First-principles data

AsGe$_2$SbTe$_5$ in P3m1; LDA; formation energy -0.1 eV per atom
AlLu$_4$NbO$_{10}$ in Cc; MACE-MPA-0 (machine-learned potential); formation energy -3.5 eV per atom
O$_2$Ti in P4$_2$/nmc; SevenNet-l3i5 (machine-learned potential); formation energy -2.9 eV per atom; vs measured: O2Ti (rutile, P42/mnm): formation enthalpy -225 kcal/mol (298 K)
MoSe$_8$SnZr$_2$ in P2/m; LDA (remark: doubtful: it includes the strain energy of another functional's geometry); formation energy -0.8 eV per atom
Al$_5$InN$_6$ in P3m1; PBEsol; formation energy -1.2 eV per atom
CdO$_6$Sc$_2$Sn in P-6m2; r2SCAN; formation energy -2.4 eV per atom
PtSi$_2$Ti in P4/mmm; PBE; formation energy -0.6 eV per atom
AgCu$_2$Ni$_3$Sn$_2$ in Pmm2; PBE; formation energy 0.0 eV per atom